Calculated properties

| compound | system | method | remark | result |
|---|---|---|---|---|
| amorphous SiO2 surface with an OH density of 4.1 nm⁻² | reaction O-H* + WF6 → O-WF5* + HF at a full inhibitor layer of (dimethylamino)trimethylsilane (bound by SiMe3(NMe2) + H* → SiC3H9* + C2H7N; 2.8 per nm²), 10 Pa gas pressure, 1.45 nm² cell | transition-state theory on r2SCAN+rVV10 | not checked against measurements; one patch of a glass that a learned potential made; the slab has a lower form; with estimated vibrations | lg(A/s⁻¹) for the forward reaction of the adsorbed reactant, T = 400 °C 10.6; log10 of the surface reaction rate constant relative to the adsorbed state, k in s⁻¹, T = 400 °C -2.2 |
| clean Cu(111) | reaction [C4H9S]* + HfCl4 → Cl* + [C4H9S]HfCl3 at a full inhibitor layer of butanethiol (bound by BuSH → C4H9S* + ½ H2; 6.1 per nm²), 10 Pa gas pressure, 1.48 nm² cell | transition-state theory on r2SCAN+rVV10 | not checked against measurements; from a constrained structure, not a true saddle; with estimated vibrations | lg(A/s⁻¹) for the forward reaction of the adsorbed reactant, T = 250 °C 12.7; log10 of the surface reaction rate constant relative to the adsorbed state, k in s⁻¹, T = 250 °C -21.7 |
| clean W(110) | reaction HfCpCl3 → Hf(C5H5)Cl2* + Cl* (HfCpCl3 = trichloro(cyclopentadienyl)hafnium) at a full inhibitor layer of bis(dimethylamino)dimethylsilane (bound by SiMe2(NMe2)2 → SiC4H12N* + C2H6N*; 1.3 per nm²), 10 Pa gas pressure, 1.48 nm² cell | transition-state theory on r2SCAN+rVV10 | not checked against measurements; with estimated vibrations | lg(A/s⁻¹) for the forward reaction of the adsorbed reactant, T = 250 °C 12.2; log10 of the surface reaction rate constant relative to the adsorbed state, k in s⁻¹, T = 250 °C 0.2 |
| amorphous Al2O3 with 7.2 OH per nm² | reaction O-H* + MoCl5 → O-MoCl4* + HCl at a full inhibitor layer of butylsilane (bound by SiH3(nBu) + H* → SiC4H11* + H2; 2.7 per nm²), 1.11 nm² cell, gas at 10 Pa | transition-state theory on r2SCAN+rVV10 | not checked against measurements; an unconfirmed saddle; one patch of a glass that a learned potential made; the slab has a lower form; with estimated vibrations | lg(A/s⁻¹) for the forward reaction of the adsorbed reactant, T = 400 °C 12.3; log10 of the surface reaction rate constant relative to the adsorbed state, k in s⁻¹, T = 400 °C 2.8 |
| bare Ru(0001) | reaction Hf(NMe2)4 → Hf(NMe2)3* + NMe2* (Hf(NMe2)4 = tetrakis(dimethylamido)hafnium) at a full inhibitor layer of ethanol (bound by EtOH → C2H5O* + ½ H2; 5.7 per nm²), less one molecule per cell,, 1.57 nm² cell, gas at 10 Pa | transition-state theory on r2SCAN+rVV10 | not checked against measurements; an unconfirmed saddle; the inhibitors move aside, over an unknown barrier; with estimated vibrations | lg(A/s⁻¹) for the forward reaction of the adsorbed reactant, T = 250 °C 8.6; log10 of the surface reaction rate constant relative to the adsorbed state, k in s⁻¹, T = 250 °C -0.3 |
| amorphous HfO2 surface with an OH density of 6.7 nm⁻² | reaction O-H* + Hf(NEtMe)4 → O-Hf(NEtMe)3* + HNEtMe (Hf(NEtMe)4 = tetrakis(ethylmethylamido)hafnium) at a full inhibitor layer of bis(dimethylamino)dimethylsilane (bound by SiMe2(NMe2)2 + H* → SiC4H12N* + C2H7N; 1.7 per nm²), less one molecule per cell,, 10 Pa gas pressure, 1.19 nm² cell | transition-state theory on r2SCAN+rVV10 | not checked against measurements; crowded by its periodic images; one patch of a glass that a learned potential made; other bonds change too; with estimated vibrations | lg(A/s⁻¹) for the forward reaction of the adsorbed reactant, T = 250 °C 9.4; log10 of the surface reaction rate constant relative to the adsorbed state, k in s⁻¹, T = 250 °C 9.8 |
| β-Si3N4(0001) with 6.0 Si-H/nm² and 6.0 NH/nm² | reaction RuO4 → RuO4(H)* (in which the surface's Si-H bond parts, with what it took from the surface in brackets), 10 Pa gas pressure, 1.50 nm² cell | transition-state theory on r2SCAN+rVV10 | this method missed its lab check on sticking probabilities; an electron probably moves on adsorption; the path was followed in a higher electronic state; with estimated vibrations | lg(A/s⁻¹) for the forward reaction of the adsorbed reactant, T = 250 °C 12.4; log10 of the surface reaction rate constant relative to the adsorbed state, k in s⁻¹, T = 250 °C 8.4 |
| clean Mo(110) | reaction [C4H7O]* + Mo(NtBu)2(NMe2)2 → NMe2* + [C4H7O]Mo(NtBu)2(NMe2)* (Mo(NtBu)2(NMe2)2 = bis(tert-butylimido)bis(dimethylamido)molybdenum) at a full inhibitor layer of butanal (bound by butanal → C4H7O* + ½ H2; 5.9 per nm²), less one molecule per cell,, 10 Pa gas pressure, 1.54 nm² cell | transition-state theory on r2SCAN+rVV10 | not checked against measurements; from a constrained structure, not a true saddle; with estimated vibrations | lg(A/s⁻¹) for the forward reaction of the adsorbed reactant, T = 250 °C 9.5; log10 of the surface reaction rate constant relative to the adsorbed state, k in s⁻¹, T = 250 °C -44.7 |
| Si0.5Ge0.5(100)-(2×1), with one H on each dimer atom | reaction Si-H* + PH3 → Si-PH2* + H2, 1.22 nm² cell, gas at 10 Pa | transition-state theory on r2SCAN+rVV10 | this method missed its lab check on sticking probabilities; one random arrangement of the alloy; with estimated vibrations | lg(A/s⁻¹) for the forward reaction of the adsorbed reactant, T = 250 °C 11.0; log10 of the surface reaction rate constant relative to the adsorbed state, k in s⁻¹, T = 250 °C -8.2 |
| clean C54-TiSi2(001) | reaction Hf(NMe2)4 → C8H23HfN4* + H* (by C-H scission; Hf(NMe2)4 = tetrakis(dimethylamido)hafnium) at a full inhibitor layer of butanethiol (bound by BuSH → C4H9S* + H*; 5.1 per nm²), less one molecule per cell,, 10 Pa gas pressure, 1.57 nm² cell | transition-state theory on r2SCAN+rVV10 | not checked against measurements; an unconfirmed saddle; the slab has a lower form; with estimated vibrations | lg(A/s⁻¹) for the forward reaction of the adsorbed reactant, T = 250 °C 8.1; log10 of the surface reaction rate constant relative to the adsorbed state, k in s⁻¹, T = 250 °C -13.4 |
| TiN (100), bare | reaction [CHO2]* + MoO2Cl2 → Cl* + [CHO2]MoO2Cl* at a full inhibitor layer of HCOOH (bound by HCOOH → CHO2* + ½ H2; 5.6 per nm²), less one molecule per cell,, 10 Pa gas pressure, 1.78 nm² cell | transition-state theory on r2SCAN+rVV10 | not checked against measurements; with estimated vibrations | lg(A/s⁻¹) for the forward reaction of the adsorbed reactant, T = 400 °C 13.2; log10 of the surface reaction rate constant relative to the adsorbed state, k in s⁻¹, T = 400 °C 4.1 |
| clean Pt(111) | reaction [C6H15O3Si]* + Hf(NMe2)4 → NMe2* + [C6H15O3Si]Hf(NMe2)3* (Hf(NMe2)4 = tetrakis(dimethylamido)hafnium) at a full inhibitor layer of trimethoxy(propyl)silane (bound by Si(nPr)(OMe)3 → SiC6H15O3* + ½ H2; 1.8 per nm²), 10 Pa gas pressure, 1.67 nm² cell | transition-state theory on r2SCAN+rVV10 | not checked against measurements; an unconfirmed saddle; with estimated vibrations | lg(A/s⁻¹) for the forward reaction of the adsorbed reactant, T = 250 °C 13.1; log10 of the surface reaction rate constant relative to the adsorbed state, k in s⁻¹, T = 250 °C 1.8 |
| disordered RuO2 layer on Ru(0001), with 3.8 OH per nm² (a model of ruthenium's native oxide) | reaction pyridine → C5H5N* (in which its C bonds to the surface's O), 1.57 nm² cell, gas at 10 Pa | transition-state theory on r2SCAN+rVV10 | this method missed its lab check on sticking probabilities; a higher saddle may lie on the way; includes a rearrangement of the surface; one patch of a glass that a learned potential made; with estimated vibrations | lg(A/s⁻¹) for the forward reaction of the adsorbed reactant, T = 250 °C 12.4; log10 of the surface reaction rate constant relative to the adsorbed state, k in s⁻¹, T = 250 °C -8.2 |